Computed values

Compound	Symmetry	System	Theory	V/N [A^3/atom]
Al4As3Sb	Pmm2	+0.5% biaxial strain in the (001) plane	DFT (r2SCAN)	25